{"compound": "Ba₅Pd₅Pt", "space_group": "Amm2", "method": "DFT-r2SCAN", "formation enthalpy [eV atom⁻¹]": -0.62}
{"compound": "pyrochlore Cd₂Os₂O₇", "method": "DFT-r2SCAN", "magnetization μ_0M (r2SCAN) [T]": 0.00}
{"compound": "KFe₂F₆", "space_group": "Imma", "method": "r2SCAN+U", "largest site-resolved magnetic moment [μB]": 4.06, "spontaneous magnetization [T]": 0.00, "energy change from FM to the most stable non-FM ordering [meV per magnetic atom]": -40}
{"compound": "half-Heusler LiInSn", "method": "DFT-PBE", "calculated density [g/cm3]": 5.08, "energy relative to competing phases [meV per atom]": -1, "cohesive energy Ec [eV atom⁻¹]": 2.59, "total DOS at the Fermi energy [per eV per atom]": 0.07}
{"compound": "AgPS3", "space_group": "C2/m", "method": "HSEsol", "net spin moment [μ_B/atom]": 0.00}
{"compound": "K₂MoCl₆", "space_group": "I4/mmm", "method": "r2SCAN+U+rVV10", "net spin moment [μ_B/atom]": 0.00}
{"compound": "CaV₂O₆", "space_group": "C2/m", "method": "DFT-r2SCAN", "formation enthalpy [eV atom⁻¹]": -2.82, "expt.": "formation enthalpy -2329.3 kJ/mol (single crystal, 298 K)"}
{"compound": "YAgSe₂", "space_group": "I4₁/amd", "method": "HSEsol", "theoretical Eg^dir [eV]": 2.87, "calculated density [g/cm3]": 6.24, "energy relative to competing phases [meV per atom]": 51, "expt.": "YAgSe2 (orthorhombic, AgErSe2 type, P212121): density 5.79 g/cm³ (X-ray density)"}
{"compound": "Cu(OH)Cl", "space_group": "P2₁/c", "method": "r2SCAN+rVV10", "net spin moment [μ_B/atom]": 0.00}
{"compound": "LuPtAl", "space_group": "P6̄2m", "method": "DFT-PBE", "V/N [A^3/atom]": 19.1}
{"compound": "Ni₃V₂S₆", "space_group": "R3̄", "method": "DFT-r2SCAN", "V/N [A^3/atom]": 15.4}
{"compound": "Si9Sb", "space_group": "R3m", "system": "start: r²SCAN", "method": "GW (G₀W₀@r2SCAN)", "theoretical energy band gap [eV]": 1.11}
{"compound": "Mn6OsIr6", "space_group": "I4/mmm", "method": "DFT-r2SCAN", "calculated density [g/cm3]": 15.50, "energy relative to competing phases [meV per atom]": 66, "cohesive energy Ec [eV atom⁻¹]": 5.77, "total DOS at the Fermi energy [per eV per atom]": 0.57}
{"compound": "Be₁₆Al₂Si₂C₁₁", "space_group": "P3̄m1", "method": "DFT-r2SCAN", "net spin moment [μ_B/atom]": 0.00}
{"compound": "LiBa2AgP2", "space_group": "P-6m2", "method": "DFT-HSE06", "net spin moment [μ_B/atom]": 0.00}
{"compound": "NbFe₄Al₈", "space_group": "I4/mmm", "system": "transition: Curie", "method": "PBE linear response, Monte Carlo", "TC (linear response) [K]": 161}
{"compound": "LiYBe₂O₄", "space_group": "I4̄", "method": "DFT-r2SCAN", "V/N [A^3/atom]": 9.0}
{"compound": "BaHfF₆", "space_group": "P3̄1c", "method": "DFT-HSE06", "formation enthalpy [eV atom⁻¹]": -4.03}
{"compound": "MgGa2SiN4", "space_group": "Pc", "method": "DFT-PBE", "theoretical energy band gap [eV]": 2.70}
{"compound": "Sr₃VHO₄", "space_group": "Pmmm", "method": "r2SCANh", "net spin moment [μ_B/atom]": 0.00}
{"compound": "Au₂V₂F₁₅", "space_group": "P1̄", "method": "r2SCAN+U", "formation enthalpy [eV atom⁻¹]": -2.15}
{"compound": "Sr₃PbI₄F₄", "space_group": "P4mm", "method": "HSE06+D3", "theoretical energy band gap [eV]": 3.46}
{"compound": "LaCu2O4", "space_group": "C2/c", "system": "element: Cu", "method": "PBEsol+U+V (U and V by linear response)", "maximum local magnetic moment (PBEsol+U+V) [μB]": 0.68}
{"compound": "HgCH4", "space_group": "P21/m", "method": "r2SCAN+D4", "calculated density [g/cm3]": 4.64, "energy relative to competing phases [meV per atom]": 265}
{"compound": "montroydite (HgO)", "method": "DFT-HSE06", "theoretical energy band gap [eV]": 2.47, "expt.": "band gap 2.19 eV (photoconductivity)"}
{"compound": "Er3Ni3AlSi2", "space_group": "Amm2", "method": "DFT-r2SCAN", "V/N [A^3/atom]": 16.9}
{"compound": "K2TlAg3S3", "space_group": "Cmcm", "method": "r2SCAN+rVV10", "calculated density [g/cm3]": 5.07, "energy relative to competing phases [meV per atom]": 34, "cohesive energy Ec [eV atom⁻¹]": 3.15}
{"compound": "Ca2Co3Fe2O10", "space_group": "P1", "method": "DFT-r2SCAN", "theoretical Eg^dir [eV]": 0.87}
{"compound": "KFeSc₂S₅", "space_group": "P3m1", "method": "DFT-r2SCAN", "calculated density [g/cm3]": 2.99, "cohesive energy Ec [eV atom⁻¹]": 4.75}
{"compound": "Ba(IO₃)₂", "space_group": "R3", "method": "DFT-PBE", "theoretical energy band gap [eV]": 3.52}
{"compound": "Na(NH3)NH2", "space_group": "Cc", "method": "DFT-r2SCAN", "net spin moment [μ_B/atom]": 0.00}
{"compound": "V₂Ir₇", "space_group": "Cmmm", "method": "DFT-PBE", "V/N [A^3/atom]": 14.1}